rev-vdW-DF2 run on rhombohedral GaAlNAs [R3m] finished: D(E) averaged from about 0.2 eV below to about 0.2 eV above EF = 0.141 states/eV per atom
MS-B86bl run on rhombohedral TaTi2N3 [R32] finished: D(E) averaged from about 0.2 eV below to about 0.2 eV above EF = 0.764 states/eV per atom
PBEsol run on Y3Ag2In [P4/mmm] finished: D(E) averaged from about 0.2 eV below to about 0.2 eV above EF = 0.787 states/eV per atom, Voigt–Reuss–Hill shear modulus = 30.00 GPa, E_VRH = 78.98 GPa, elastic stiffness c11 = 96.60 GPa, elastic stiffness c12 = 55.05 GPa, elastic stiffness c13 = 61.03 GPa
BLYP run on orthorhombic Zr2TiPd2In3 [Amm2] finished: D(E) averaged from about 0.2 eV below to about 0.2 eV above EF = 0.817 states/eV per atom, spin polarization around the Fermi energy = 6.05 %, maximum local spin moment = 0.434 μ_B
revTPSS run on NiAs-type PtSn [P63/mmc], +0.8% biaxial strain in the (11-20) plane finished: D(E) averaged from about 0.2 eV below to about 0.2 eV above EF = 0.366 states/eV per atom, mean Fermi speed = 9.800 10⁵ m/s, E_strain = 1.257 meV/atom, avg. in-plane stress (+ = tension) = 1.377 GPa
HLE17 run on TiWPtAl3 [Amm2], -3% uniaxial strain along [010] finished: D(E) averaged from about 0.2 eV below to about 0.2 eV above EF = 0.386 states/eV per atom
r2SCAN+SOC run on orthorhombic TiVW2N4 [Amm2] finished: D(E) averaged from about 0.2 eV below to about 0.2 eV above EF = 0.288 states/eV per atom
MN15-L run on orthorhombic Sr2AgZn [Amm2] finished: D(E) averaged from about 0.2 eV below to about 0.2 eV above EF = 0.730 states/eV per atom, mean Fermi speed = 3.918 10⁵ m/s
PBEsol run on tetragonal TiWRu6 [P4/mmm] finished: D(E) averaged from about 0.2 eV below to about 0.2 eV above EF = 1.169 states/eV per atom, Voigt–Reuss–Hill shear modulus = 146.0 GPa, E_VRH = 377.4 GPa, elastic stiffness c11 = 441.4 GPa, elastic stiffness c12 = 230.6 GPa, elastic stiffness c13 = 238.7 GPa
vdW-DF2 run on tetragonal HfZrCu [P4/nmm] finished: D(E) averaged from about 0.2 eV below to about 0.2 eV above EF = 0.678 states/eV per atom
HSE06 run on cubic Co2ZnSn [Fm-3m], biaxially strained by +2.4% in the (110) plane finished: D(E) averaged from about 0.2 eV below to about 0.2 eV above EF = 0.476 states/eV per atom, spin polarization around the Fermi energy = -60.38 %, maximum local spin moment = 1.838 μ_B
optPBE-vdW run on ZrPd3 [Pm-3m] finished: D(E) averaged from about 0.2 eV below to about 0.2 eV above EF = 0.464 states/eV per atom, mean Fermi speed = 2.381 10⁵ m/s
AM05 run on orthorhombic La2Ag3Si [Pmm2], cell parameters taken from La2Pt3Si finished: D(E) averaged from about 0.2 eV below to about 0.2 eV above EF = 0.712 states/eV per atom
r2SCAN+SOC run on tetragonal Ag4SnSb [P4/mmm] (remark: doubtful) finished: D(E) averaged from about 0.2 eV below to about 0.2 eV above EF = 0.329 states/eV per atom
PBEsol run on rhombohedral Na3HgF6 [R3], external pressure of 12 GPa (remark: doubtful: the average over energy may be far from the value at the Fermi level itself, and can even change the other way) finished: D(E) averaged from about 0.2 eV below to about 0.2 eV above EF = 0.943 states/eV per atom
MS-PBEl run on tetragonal Nb2RuAg [P4/mmm], cell parameters taken from Nb2RuNi finished: D(E) averaged from about 0.2 eV below to about 0.2 eV above EF = 0.719 states/eV per atom, mean Fermi speed = 5.378 10⁵ m/s